DFT results

PBEsol+SOC run on UIr2Si2(100) surface (P4/nmm, tetragonal), 4.1 Å thick (remark: not the ground state) finished: density of states within about 0.2 eV of the Fermi energy = 1.347 states/eV per atom, highest spin magnetic moment among all atomic sites = 1.347 μB, maximum absolute m_orb over all atomic sites = 1.908 μB
LDA run on In8P3As5 (P3m1), neutral As vacancy (site 4 of 5), 48-atom cell finished: calculated electronic gap between occupied and empty levels = 0.000 eV
GGA-PBEsol run on Fe3Si (P63/mmc), (0001) surface, 4.1 Å film (remark: doubtful) finished: magneto-crystalline anisotropy energy per atom (positive values indicate an easy axis) = 0.184 meV/atom, E_MCA/A of the film (> 0 for easy axis) = 1.131 mJ/m²
GGA-PBEsol run on A-type Pu2O3, neutral interstitial hydrogen, 30-atom host supercell finished: maximum host-atom displacement = 0.122 Å
HSE06@PBE run on Bi4Se4I3Cl (Pm) finished: calculated band gap = 2.17 eV
LDA run on ordered In0.75Al0.25As (R-3m, rhombohedral) finished: density of states within about 0.4 eV of the Fermi energy = 0.478 states/eV per atom
PET-OMat-S (machine-learned potential) run on FePd3Cu(010) surface (Cmcm, orthorhombic), 8.9 Å thick finished: surface energy γ = 1.45 J m⁻²
r²SCAN run on ZrMnCu4 (F-43m) finished: formation energy = -0.14 eV/atom
r2SCAN+SOC run on MgAg3(0001) surface (P63/mmc, hexagonal), 9.5 Å thick (remark: doubtful: it includes the strain energy of another functional's geometry) finished: surface energy γ = 0.91 J m⁻²
GGA-PBEsol run on Mg3PdGa2Al3 (P-62m), (10-10) surface, 17.8 Å film finished: density of states within about 0.2 eV of the Fermi energy = 0.387 states/eV per atom
N12 run on haydeeite (MgH6Cu3O6Cl2), phosphorus replacing oxygen, 1 in every 18 substituted (remark: doubtful) finished: calculated width of the largest electronic gap close to EF = 0.350 eV
GGA-PBEsol run on LaBS3 (C2/m), Al substituting for B, 1 in 8 finished: substitution energy E_sub = -1.00 eV
r²SCAN run on Nb2F5 (Im-3m, cubic) finished: length of lattice vector a = 8.202 Å [measured: a = 8.19 Å (X-ray diffraction)]
rev-vdW-DF2 run on Hf2Ta2C3 (C2/m), (001) surface, 5.3 Å film finished: density of states within about 0.2 eV of the Fermi energy = 0.666 states/eV per atom
MACE-MPA-0 (machine-learned potential) run on Zr4PtAg (P4/mmm, tetragonal), neutral platinum antisite on the silver site, pure-element reservoirs, 24-atom supercell finished: defect formation energy = -1.86 eV
optB88-vdW run on V5S4 (I4/m, tetragonal) finished: density of states within about 0.4 eV of the Fermi energy = 0.647 states/eV per atom
r2SCANh run on KNa2Au3AsP (R3m, rhombohedral) finished: mixing enthalpy with respect to R-3m KNa2Au3As2 and R-3m KNa2Au3P2 = 0.259 meV/atom
HSE run on InAl2P2As (Cm, monoclinic) finished: calculated direct band gap = 2.361 eV, hole conductivity effective mass (directional harmonic mean) = 0.298 m_e
HISS run on ZrTiSnS6, neutral vacant tin site in a sheet, 36-atom host supercell finished: calculated width of the largest electronic gap close to EF = 1.921 eV, calculated electronic gap between occupied and empty levels = 1.921 eV
GGA-PBEsol run on TiPd2In(11-20) surface (P63/mmc, hexagonal), 8.7 Å thick finished: density of states within about 0.2 eV of the Fermi energy = 0.783 states/eV per atom
HSE run on TaPt4(110) surface (I4/m, tetragonal), 13.3 Å thick finished: calculated band gap = 0.00 eV
EAM (force field) run on Mo3Co3Al2 (R32, rhombohedral) finished: minimum optical phonon frequency ω_min at the Γ point (imaginary modes negative) = 87.91 cm^-1
GGA-PBEsol run on RbTiSe2, (001) film, about 8 Å thick (on the ordered crystal's own axes) finished: calculated band gap = 0.27 eV
r²SCAN run on Mg2Au2Ag (P4/mbm, tetragonal), indium replacing silver, 1 in every 8 substituted finished: density of states within about 0.4 eV of the Fermi energy = 0.284 states/eV per atom
LDA run on CaCuAs (P-6m2), (11-20) surface, 4.1 Å film finished: CBM depth below vacuum = 3.43 eV
MACE-MPA-0 (machine-learned potential) run on ordered In0.5Al0.5P0.25Sb0.75 (Cmm2, orthorhombic) finished: formation energy = -0.18 eV/atom
GGA-PBEsol run on AgGa2Se4 (I-4) finished: length of lattice vector a = 5.562 Å, lattice parameter c = 10.87 Å
r²SCAN run on CrCo2Ge (Cmmm, orthorhombic) finished: density of states within about 0.4 eV of the Fermi energy = 0.631 states/eV per atom, spin polarisation in the vicinity of the Fermi level = 66.89 %, highest spin magnetic moment among all atomic sites = 2.146 μB
r²SCAN run on ZnS (Cm, monoclinic) finished: electron effective mass m* = 0.20 m_e [measured: ZnS (phase not stated): electron mass = 0.28 m_e (300 K)]
GGA-PBEsol run on Sc4InGeC2 (P-6m2, hexagonal), neutral scandium antisite on the germanium site, 32-atom host supercell finished: density of states within about 0.4 eV of the Fermi energy = 0.552 states/eV per atom
HSE run on Sr3Fe2CoO9 (P-3m1, trigonal), potassium replacing strontium (site 2 of 2), 1 in every 9 substituted (remark: doubtful: it includes the strain energy of another functional's geometry) finished: substitution energy E_sub = 4.47 eV
r2SCAN+D3(BJ) run on SrPtO3 (R-3), (11-20) surface, 11.1 Å film finished: ionisation energy = 4.73 eV